4H-SiC, W-for-Si substitution, 4H polytype, charge -1, spin 3/2, on the hexagonal site of Si, about C3v symmetry, nucleus: C with 3 Si at 1.85 to 1.86 Å and 1 W at 2.03 Å, 2.03 Å from the atom with the most spin, mean of 3 alike by HSE06 hybrid DFT => isotropic ¹³C hyperfine coupling constant -10.7 MHz, b(¹³C) (where A∥ = a + 2b) 0.68 MHz, integrated spin magnetization in the atom's Voronoi volume 0.072 electrons, PAW-sphere s spin population of the atom -0.005 electrons, p-orbital spin population in the atom's PAW sphere -0.016 electrons
C [Fd-3m], Cl on C's site, charge -2, spin 1/2, about Cs symmetry, nucleus: C with 4 C at 1.53 to 1.55 Å, 2.35 Å from the atom with the most spin by HSE06 hybrid DFT => isotropic ¹³C hyperfine coupling constant 16.4 MHz, b(¹³C) (where A∥ = a + 2b) 1.23 MHz, integrated spin magnetization in the atom's Voronoi volume 0.015 electrons, PAW-sphere s spin population of the atom 0.002 electrons, p-orbital spin population in the atom's PAW sphere 0.004 electrons